DFT results

bare anatase TiO2(101), surface O atom (bonded to 2 Ti, and to B of the adsorbate; level with the adsorbate-free surface's top heavy atom) beside intact adsorbed BF3, coverage 0.86 per nm²
functional: r²SCAN+rVV10
d_min(O–Ti): 1.89 Å
maximum O–Ti bond length: 2.00 Å
bond length between surface O and adsorbate B: 1.48 Å